- F-doped 2H-MoSe2 (P63/mmc) with 1% of Se sites substituted (3.2×10²⁰ cm⁻³), bulk layered crystal, periodic neutral dopants, undoped r2SCAN+rVV10 lattice, site symmetry m, no SOC: r2SCAN on r2SCAN+rVV10 geometries (remark: not checked against measurements; another form is close in energy, and other methods may prefer it) computed mean energy of the majority-spin in-gap impurity band above the valence band maximum 0.33 eV, computed low-energy edge of the spin-majority impurity band (IB) in the forbidden gap, measured from the VB top 0.32 eV, computed top of the majority-spin in-gap impurity band relative to the VBM 0.33 eV, occupied fraction of the impurity-derived majority-spin gap states 100 %, F-projected weight of the in-gap impurity band (majority spin) 5 %, weight on the first coordination shell of F of the majority-spin impurity band (IB) within the bandgap 62 %
- Pb-doped In2O3 (Ia-3, 9.5×10²⁰ cm⁻³, 3.12% of In sites substituted), periodically repeated neutral dopants, site with 6 O neighbors and point symmetry 2, r2SCAN lattice constants of the pristine host, no SOC: TASK on r2SCAN geometries (remark: not checked against measurements; another form is close in energy, and other methods may prefer it; its carriers are neither clearly free nor bound) computed mean energy of the majority-spin in-gap impurity band above the valence band maximum 2.58 eV, computed low-energy edge of the spin-majority impurity band (IB) in the forbidden gap, measured from the VB top 2.12 eV, computed top of the majority-spin in-gap impurity band relative to the VBM 2.69 eV, occupied fraction of the impurity-derived majority-spin gap states 94 %, Pb-projected weight of the in-gap impurity band (majority spin) 34 %, weight on the first coordination shell of Pb of the majority-spin impurity band (IB) within the bandgap 44 %
- 2H-MoTe2 (P63/mmc) with Ti on 4.17% of the Mo sites (5.4×10²⁰ cm⁻³), bulk layered crystal, periodic array of neutral dopants, at the undoped r2SCAN+rVV10 lattice, site symmetry mm2, no spin-orbit coupling: LAK on r2SCAN+rVV10 geometries (remark: not checked against measurements; another form is close in energy, and other methods may prefer it) computed mean energy of the majority-spin in-gap impurity band above the valence band maximum 0.75 eV, computed low-energy edge of the spin-majority impurity band (IB) in the forbidden gap, measured from the VB top 0.57 eV, computed top of the majority-spin in-gap impurity band relative to the VBM 0.84 eV, occupied fraction of the impurity-derived majority-spin gap states 0.0 %, Ti-projected weight of the in-gap impurity band (majority spin) 1 %, weight on the first coordination shell of Ti of the majority-spin impurity band (IB) within the bandgap 5 %
- ZnSe:As (F-43m, N_As = 3.4×10²⁰ cm⁻³, 1.56% of Se sites), periodically doped with neutral impurities, r2SCAN cell parameters from before doping, excluding SOC: LAK on r2SCAN geometries (remark: not checked against measurements; its carriers are neither clearly free nor bound; the valence band edge is ill-defined) computed mean energy of the majority-spin in-gap impurity band above the valence band maximum 0.06 eV, computed low-energy edge of the spin-majority impurity band (IB) in the forbidden gap, measured from the VB top 0.03 eV, computed top of the majority-spin in-gap impurity band relative to the VBM 0.13 eV, occupied fraction of the impurity-derived majority-spin gap states 88 %, As-projected weight of the in-gap impurity band (majority spin) 15 %, weight on the first coordination shell of As of the majority-spin impurity band (IB) within the bandgap 12 %
- 4H-SiC (P63mc) with Be on 2.78% of the Si sites (1.3×10²¹ cm⁻³), periodic array of neutral dopants, site beside 4 C (hexagonal), at the undoped r2SCAN lattice, site symmetry 3m, no spin-orbit coupling: HSE06 on r2SCAN geometries (remark: not checked against measurements; another form is close in energy, and other methods may prefer it; its carriers are neither clearly free nor bound; the valence band edge is ill-defined) computed mean energy of the majority-spin in-gap impurity band above the valence band maximum 0.10 eV, computed low-energy edge of the spin-majority impurity band (IB) in the forbidden gap, measured from the VB top 0.00 eV, computed top of the majority-spin in-gap impurity band relative to the VBM 0.30 eV, occupied fraction of the impurity-derived majority-spin gap states 50 %, Be-projected weight of the in-gap impurity band (majority spin) 4 %, weight on the first coordination shell of Be of the majority-spin impurity band (IB) within the bandgap 30 %
- R3m-phase InGaZnO4 doped on the Ga site at Mn/(Mn + Ga) = 11.1 at.% (1.4×10²¹ Mn atoms/cm³), layered Ga/Zn ordering, periodically repeated neutral impurities, r2SCAN lattice of the pure host crystal, spin-orbit coupling not included: TASK on r2SCAN geometries (remark: not checked against measurements) computed mean energy of the majority-spin in-gap impurity band above the valence band maximum 2.04 eV, computed low-energy edge of the spin-majority impurity band (IB) in the forbidden gap, measured from the VB top 1.99 eV, computed top of the majority-spin in-gap impurity band relative to the VBM 2.07 eV, occupied fraction of the impurity-derived majority-spin gap states 0.0 %, Mn-projected weight of the in-gap impurity band (majority spin) 58 %, weight on the first coordination shell of Mn of the majority-spin impurity band (IB) within the bandgap 33 %